According to one-shot HSE06 on r²SCAN+rVV10 orbitals and geometries, a nonpolar o-phase (Pbcn) ZrO₂ (100) film with 2 layers of metal ions and vacuum on both sides (Miller indices referred to a 5.0 × 5.6 × 5.2 Å cell, clean surface) (remark: not checked against measurements; the Pbcn crystal isn't quite a minimum; the film left that phase as it relaxed, and what it became depends on the search; the k-mesh can miss a band edge) has an ionisation energy (mean of both faces) of 7.69 eV, an electron affinity (mean of both faces) of 1.94 eV and a calculated band gap (counting any surface states) of 5.75 eV.